We ran DFT (r2SCAN) on the point defect Pt_{Ga} in InGaZnO4 (space group P2/m, monoclinic) (ordered cations, spin moment of 1 μB in the 0 charge state and 0 μB in the -1 charge state) (remark: this method missed its lab check) and found that its (0/−) defect level above the top of the valence band is 1.61 eV and its (0/−) defect level below the bottom of the conduction band is 0.19 eV.
When the point defect As_{i} in InSb is calculated with HSE06 + a hydrogenic model with r2SCAN's band mass (remark: an unsure finite-size correction; a lower state may be missing; spin-orbit coupling matters here, and is left out; this method missed its lab check), the (+/0) defect level above the top of the valence band is 0.36 eV and the (+/0) defect level below the bottom of the conduction band is 0.00 eV.